* Cs2PdHgICl5 [I4mm]: PBE (remark: doubtful: the cell and its end members may not have kept one structure) formation energy referenced to the I4/mmm phases of Cs2PdHgCl6 and Cs2PdHgI6 1.719 meV/atom